Relaxed structures from a DFT study of the ligand transfer F* + SiHCl(CH3)2 → Cl* + SiHF(CH3)2, which hands Cl to the added Hf atom (originally bonded to 6 F) on HfF4(100) with one added HfF4 unit

They can include metastable forms and reference structures, such as a clean host or a free molecule. Learned potentials proposed many of the starting structures, and made any amorphous part.

A slab (C2ClF132H7Hf33Si), relaxed in r2SCAN+rVV10 with the first 54 atoms held:
176
Lattice="12.5099 0 0 -3.1301 12.1119 0 0 0 32.5" pbc="T T F"
F 6.862 3.337 6
F -0.847 4.198 6.009
F -0.958 9.393 6
F 3.844 10.254 6.009
F 12.185 1.041 6.611
F 3.534 3.062 6.595
F 4.365 7.097 6.611
F 8.224 9.118 6.595
F 9.27 5.714 6.898
F 1.45 11.769 6.898
F 7.005 0.626 7.086
F -0.815 6.682 7.086
F 9.272 3.13 7.294
F 1.452 9.186 7.294
Hf 7.364 2.529 7.61
Hf 10.753 4.718 7.566
Hf -0.456 8.585 7.61
Hf 2.933 10.774 7.566
F 1.586 2.205 8.095
F 6.276 8.261 8.095
F 4.196 5.037 8.199
F 8.885 11.093 8.199
F 5.468 2.561 8.308
F 10.158 8.617 8.308
F 11.482 2.902 8.389
F 3.661 8.958 8.389
Hf -0.117 1.059 8.47
Hf 3.429 3.119 8.461
Hf 4.573 7.115 8.47
Hf 8.118 9.175 8.461
F 7.421 4.031 8.985
F -0.319 5.206 9.028
F -0.399 10.087 8.985
F 4.371 11.262 9.028
F 1.973 4.347 9.243
F 6.662 10.404 9.243
F 10.512 0.708 9.254
F 3.602 1.217 9.28
F 8.157 1.512 9.276
F 6.129 6.044 9.302
F 2.691 6.764 9.254
F 8.292 7.274 9.28
F 0.337 7.568 9.277
F -1.691 12.1 9.302
F 9.638 5.04 9.384
F 1.818 11.096 9.384
F 0.243 1.979 10.409
F 4.248 3.604 10.396
Hf 7.881 5.522 10.368
Hf 1.084 5.927 10.354
F 4.932 8.034 10.41
F 8.938 9.661 10.396
Hf 0.06 11.578 10.368
Hf 5.774 11.983 10.354
F 7.165 0.341 11.41
F 8.689 3.909 11.446
F 6.291 4.588 11.416
F 2.771 5.386 11.424
F -0.672 6.406 11.391
F 0.874 9.914 11.375
F 5.277 10.258 11.449
F -1.52 10.655 11.429
F 7.445 11.438 11.423
F 4.655 0.385 11.515
F 2.284 0.932 11.501
F 9.453 1.514 11.517
F 0.605 4.206 11.473
F 9.347 6.43 11.516
F 6.969 6.967 11.524
F 1.617 7.543 11.552
F -0.024 0.385 12.294
Hf 0.915 2.261 12.333
Hf 4.385 4.42 12.311
F 4.687 6.433 12.331
Hf 5.6 8.329 12.332
F 7.47 9.125 12.348
Hf 9.07 10.48 12.308
F 2.791 3.072 12.378
F 5.193 2.573 12.732
F 3.608 8.598 12.749
F 9.865 8.629 12.73
F 11.436 2.585 12.756
F 2.599 10.801 12.962
Hf 5.977 0.707 13.12
F 7.562 2.067 13.131
Hf 9.427 2.87 13.117
F 10.341 4.765 13.141
Hf 10.657 6.781 13.122
Hf 1.613 8.962 13.101
F -0.264 8.166 13.168
F 0.295 10.435 13.723
F -0.111 5.772 13.769
F 8.047 4.238 13.912
F 5.66 4.764 13.931
F 5.581 9.682 13.929
F -2.177 10.827 13.943
F 4.101 0.572 14.012
F 9.748 0.96 14.007
F 1.573 1.133 13.972
F 0.955 3.552 13.997
F 3.144 4.891 14.008
F 8.675 6.62 13.97
F 6.263 7.281 14.038
F 7.853 10.918 13.965
F 4.485 11.852 13.964
F 1.929 7.128 14.089
Hf 1.382 5.302 15.035
Hf -0.628 11.698 15.042
F 6.144 1.397 15.108
F 10.015 3.169 15.063
Hf 7.166 5.688 15.052
F -1.743 7.328 15.057
F 2.312 9.464 15.057
Hf 6.136 11.319 15.084
F -0.817 9.692 15.747
F -0.292 4.414 16.02
F 2.831 1.346 16.082
F 6.738 3.84 16.125
F 0.438 6.769 16.143
F 6.91 9.693 16.086
F 8.832 5.172 16.179
F 5.416 5.974 16.152
F 4.463 10.547 16.155
F 1.072 11.3 16.231
F 8.432 0.771 16.251
F 2.778 6.154 16.33
F 7.645 12.045 16.33
F 2.112 3.831 16.378
F 7.527 7.232 16.404
F -2.173 11.847 16.404
Hf 6.949 1.99 16.994
F 11.305 2.203 17.027
Hf 10.43 4.104 16.973
F 3.719 8.36 16.958
Hf 2.61 10.181 17.041
Hf -0.901 8.061 17.087
F 4.906 2.369 17.162
F 9.612 8.454 17.159
F 1.174 8.795 17.236
F 10.774 6.102 17.292
F 8.746 2.95 17.392
F 6.249 0.049 17.461
Hf 4.185 6.551 17.717
Hf 2.991 2.617 17.78
Hf 12.075 0.47 17.854
F 1.026 1.947 17.909
Hf 7.623 8.743 17.869
F 4.039 4.557 17.997
F 8.669 10.542 18.082
F -0.994 9.939 18.155
F 5.91 7.356 18.322
F 3.281 0.732 18.469
F 6.289 9.899 18.624
F 10.736 3.999 18.823
F -0.422 7.554 18.838
F 1.446 10.68 18.792
F 6.795 2.221 18.863
F 3.715 9.84 18.887
F 10.838 0.733 19.243
F 3.224 6.878 19.307
F -2.163 11.984 19.351
F 8.274 7.959 19.457
F 2.677 3.101 19.572
Hf -0.325 11.146 19.704
H 5.298 12.027 20.272
H 6.717 0.389 20.375
Si 3.869 10.065 20.58
C 4.345 11.825 20.768
H 4.825 7.819 20.94
F -0.8 9.745 20.856
H 6.099 9.061 20.96
H 2.499 9.75 21.031
C 5.07 8.838 21.238
Cl 3.704 0.336 21.443
H 4.468 12.053 21.83
H 4.996 8.877 22.329

A slab (C2ClF132H7Hf33Si), relaxed in r2SCAN+rVV10 with the first 54 atoms held:
176
Lattice="12.5099 0 0 -3.1301 12.1119 0 0 0 32.5" pbc="T T F"
F 6.862 3.337 6
F -0.847 4.198 6.009
F -0.958 9.393 6
F 3.844 10.254 6.009
F 12.185 1.041 6.611
F 3.534 3.062 6.595
F 4.365 7.097 6.611
F 8.224 9.118 6.595
F 9.27 5.714 6.898
F 1.45 11.769 6.898
F 7.005 0.626 7.086
F -0.815 6.682 7.086
F 9.272 3.13 7.294
F 1.452 9.186 7.294
Hf 7.364 2.529 7.61
Hf 10.753 4.718 7.566
Hf -0.456 8.585 7.61
Hf 2.933 10.774 7.566
F 1.586 2.205 8.095
F 6.276 8.261 8.095
F 4.196 5.037 8.199
F 8.885 11.093 8.199
F 5.468 2.561 8.308
F 10.158 8.617 8.308
F 11.482 2.902 8.389
F 3.661 8.958 8.389
Hf -0.117 1.059 8.47
Hf 3.429 3.119 8.461
Hf 4.573 7.115 8.47
Hf 8.118 9.175 8.461
F 7.421 4.031 8.985
F -0.319 5.206 9.028
F -0.399 10.087 8.985
F 4.371 11.262 9.028
F 1.973 4.347 9.243
F 6.662 10.404 9.243
F 10.512 0.708 9.254
F 3.602 1.217 9.28
F 8.157 1.512 9.276
F 6.129 6.044 9.302
F 2.691 6.764 9.254
F 8.292 7.274 9.28
F 0.337 7.568 9.277
F -1.691 12.1 9.302
F 9.638 5.04 9.384
F 1.818 11.096 9.384
F 0.243 1.979 10.409
F 4.248 3.604 10.396
Hf 7.881 5.522 10.368
Hf 1.084 5.927 10.354
F 4.932 8.034 10.41
F 8.938 9.661 10.396
Hf 0.06 11.578 10.368
Hf 5.774 11.983 10.354
F 7.176 0.33 11.427
F 6.288 4.592 11.42
F 2.77 5.389 11.432
F -0.667 6.383 11.403
F 0.851 9.929 11.4
F 5.282 10.254 11.447
F -1.522 10.653 11.413
F 7.442 11.44 11.423
F 4.668 0.393 11.494
F 2.287 0.931 11.51
F 9.454 1.522 11.512
F 8.679 3.91 11.455
F 0.609 4.203 11.473
F 9.347 6.428 11.527
F 6.974 6.97 11.52
F 1.629 7.555 11.526
F -0.022 0.387 12.283
Hf 0.912 2.268 12.335
Hf 4.387 4.419 12.318
F 4.694 6.433 12.338
Hf 5.608 8.327 12.332
F 7.474 9.127 12.346
Hf 9.071 10.481 12.299
F 2.794 3.075 12.387
F 5.197 2.573 12.733
F 3.615 8.598 12.729
F 9.861 8.625 12.729
F 11.437 2.583 12.768
F 2.576 10.798 12.948
Hf 5.97 0.701 13.125
F 7.563 2.05 13.143
Hf 9.421 2.866 13.124
F 10.334 4.76 13.141
Hf 10.656 6.777 13.135
F -0.26 8.145 13.118
Hf 1.621 8.944 13.084
F -0.133 5.765 13.824
F 8.036 4.228 13.938
F 5.655 4.765 13.948
F 5.596 9.679 13.925
F 0.325 10.333 13.863
F -2.143 10.829 13.895
F 4.054 0.543 13.954
F 9.734 0.939 13.995
F 1.546 1.159 13.982
F 0.969 3.573 14.002
F 3.157 4.906 14.025
F 8.7 6.606 14.014
F 6.284 7.277 14.04
F 7.877 10.925 13.968
F 4.445 11.824 14.019
F 1.916 7.119 14.079
F 2.456 9.419 15.013
Hf -0.662 11.715 15.039
F 6.099 1.415 15.094
F 10.032 3.156 15.062
Hf 1.403 5.298 15.068
Hf 7.15 5.687 15.086
F -1.715 7.427 15.058
Hf 6.157 11.303 15.098
F -0.966 9.811 15.88
F 2.842 1.341 16.095
F -0.261 4.378 16.059
F 0.427 6.725 16.143
F 6.99 9.679 16.064
F 8.419 0.762 16.22
F 6.705 3.852 16.164
F 8.818 5.143 16.188
F 5.393 6.024 16.182
F 4.532 10.444 16.194
F 1.077 11.325 16.159
F -2.25 11.935 16.331
F 2.182 3.872 16.41
F 2.804 6.285 16.366
F 7.54 7.224 16.441
F 7.608 12.052 16.375
Hf 2.59 10.202 16.932
Hf 6.961 1.981 16.993
Hf 10.435 4.096 16.975
F 1.09 8.841 17.005
F 11.301 2.207 17.064
Hf -0.904 8.051 17.076
F 4.923 2.315 17.197
F 10.74 6.109 17.238
F 9.62 8.464 17.258
F 6.286 0.02 17.371
F 8.754 2.938 17.383
F 3.609 8.5 17.559
Hf 3.014 2.57 17.812
Hf 4.176 6.522 17.826
Hf 12.092 0.475 17.891
F 1.042 2.004 17.901
Hf 7.582 8.74 17.908
F 4.066 4.513 17.979
F 8.577 10.558 18.146
F 5.94 7.25 18.38
F -0.887 9.781 18.358
F 3.337 0.637 18.486
F 6.117 9.795 18.541
F -0.244 7.37 18.726
F 1.715 10.545 18.714
F 10.716 4.058 18.833
F 6.849 2.112 18.865
F -2.037 11.983 19.154
F 10.952 0.82 19.338
F 3.302 6.573 19.486
F 8.258 8.015 19.516
F 2.775 3.001 19.626
Hf -0.202 11.098 19.794
F 0.608 9.222 20.551
H -1.391 6.668 20.775
F -1.424 10.609 21.156
Cl 4.287 0.176 21.297
H -2.112 8.169 21.385
H 1.405 7.157 21.592
C -1.367 7.397 21.583
Si 0.308 8.122 21.808
H -1.655 6.892 22.509
C 0.527 9.115 23.345
H 1.48 9.646 23.346
H -0.275 9.846 23.454
H 0.51 8.454 24.215

A slab (ClF131Hf33), relaxed in r2SCAN+rVV10 with the first 54 atoms held:
165
Lattice="12.5099 0 0 -3.1301 12.1119 0 0 0 32.5" pbc="T T F"
F 6.862 3.337 6
F -0.847 4.198 6.009
F -0.958 9.393 6
F 3.844 10.254 6.009
F 12.185 1.041 6.611
F 3.534 3.062 6.595
F 4.365 7.097 6.611
F 8.224 9.118 6.595
F 9.27 5.714 6.898
F 1.45 11.769 6.898
F 7.005 0.626 7.086
F -0.815 6.682 7.086
F 9.272 3.13 7.294
F 1.452 9.186 7.294
Hf 7.364 2.529 7.61
Hf 10.753 4.718 7.566
Hf -0.456 8.585 7.61
Hf 2.933 10.774 7.566
F 1.586 2.205 8.095
F 6.276 8.261 8.095
F 4.196 5.037 8.199
F 8.885 11.093 8.199
F 5.468 2.561 8.308
F 10.158 8.617 8.308
F 11.482 2.902 8.389
F 3.661 8.958 8.389
Hf -0.117 1.059 8.47
Hf 3.429 3.119 8.461
Hf 4.573 7.115 8.47
Hf 8.118 9.175 8.461
F 7.421 4.031 8.985
F -0.319 5.206 9.028
F -0.399 10.087 8.985
F 4.371 11.262 9.028
F 1.973 4.347 9.243
F 6.662 10.404 9.243
F 10.512 0.708 9.254
F 3.602 1.217 9.28
F 8.157 1.512 9.276
F 6.129 6.044 9.302
F 2.691 6.764 9.254
F 8.292 7.274 9.28
F 0.337 7.568 9.277
F -1.691 12.1 9.302
F 9.638 5.04 9.384
F 1.818 11.096 9.384
F 0.243 1.979 10.409
F 4.248 3.604 10.396
Hf 7.881 5.522 10.368
Hf 1.084 5.927 10.354
F 4.932 8.034 10.41
F 8.938 9.661 10.396
Hf 0.06 11.578 10.368
Hf 5.774 11.983 10.354
F 7.172 0.333 11.419
F 6.29 4.59 11.42
F 2.769 5.385 11.432
F -0.666 6.398 11.399
F 0.865 9.909 11.368
F 5.279 10.254 11.45
F -1.517 10.652 11.422
F 7.441 11.437 11.421
F 4.658 0.382 11.511
F 2.287 0.936 11.505
F 9.457 1.516 11.52
F 8.683 3.914 11.461
F 0.605 4.204 11.472
F 9.351 6.431 11.517
F 6.974 6.97 11.521
F 1.626 7.548 11.538
F -0.025 0.387 12.272
Hf 0.913 2.27 12.334
Hf 4.389 4.418 12.319
F 4.694 6.43 12.332
Hf 5.606 8.325 12.334
F 7.473 9.126 12.348
Hf 9.068 10.482 12.298
F 2.797 3.075 12.393
F 5.201 2.57 12.73
F 3.613 8.591 12.745
F 9.86 8.627 12.737
F 11.44 2.58 12.774
F 2.599 10.794 12.936
Hf 5.98 0.7 13.125
F 7.566 2.05 13.132
Hf 9.425 2.867 13.131
F 10.339 4.76 13.145
Hf 10.653 6.775 13.128
Hf 1.613 8.956 13.072
F -0.267 8.162 13.15
F -0.112 5.772 13.794
F 0.321 10.41 13.758
F 5.658 4.759 13.948
F 5.595 9.677 13.931
F -2.172 10.842 13.908
F 4.091 0.565 13.995
F 9.73 0.947 14.019
F 1.547 1.144 13.969
F 0.975 3.573 14.004
F 8.04 4.214 13.951
F 3.154 4.918 14.025
F 8.676 6.599 13.984
F 6.272 7.275 14.039
F 7.863 10.931 13.961
F 4.46 11.824 14.015
F 1.915 7.145 14.094
F 2.406 9.455 15.026
Hf -0.657 11.706 15.028
F 6.144 1.404 15.103
F 10.038 3.155 15.068
Hf 1.397 5.317 15.061
Hf 7.155 5.685 15.086
F -1.746 7.343 15.059
Hf 6.158 11.3 15.104
F -0.899 9.716 15.717
F 2.819 1.368 16.049
F -0.276 4.396 16.034
F 6.98 9.687 16.07
F 6.721 3.852 16.175
F 8.833 5.154 16.188
F 5.397 6.027 16.171
F 0.422 6.735 16.157
F 4.497 10.429 16.181
F 1.041 11.308 16.2
F 8.424 0.717 16.272
F 2.145 3.892 16.419
F 2.807 6.3 16.361
F 7.538 7.227 16.433
F -2.182 11.856 16.401
F 7.648 12.05 16.367
Hf 2.579 10.19 16.946
Hf 6.97 1.976 16.999
Hf 10.445 4.1 16.982
F 11.337 2.202 17.063
Hf -0.926 8.072 17.061
F 1.113 8.822 17.055
F 4.933 2.314 17.156
F 9.601 8.497 17.191
F 10.76 6.107 17.285
F 8.763 2.926 17.375
F 3.126 12.11 17.41
F 3.61 8.512 17.593
Hf 3.028 2.589 17.773
Hf 4.184 6.52 17.82
Hf 12.102 0.462 17.902
F 1.071 1.937 17.934
F 4.098 4.51 17.925
Hf 7.585 8.734 17.911
F -0.906 9.951 18.113
F 8.585 10.557 18.169
F 3.362 0.665 18.395
F 5.944 7.255 18.375
F 6.125 9.8 18.541
F 10.721 4.016 18.834
F -0.372 7.562 18.789
F 1.653 10.513 18.804
F 6.833 2.108 18.867
F 10.946 0.813 19.328
F -2.058 11.936 19.32
F 3.301 6.518 19.469
F 8.284 7.99 19.488
F 2.794 3.031 19.581
Hf -0.196 11.11 19.678
F -0.715 9.72 20.815
Cl 3.857 0.303 21.372
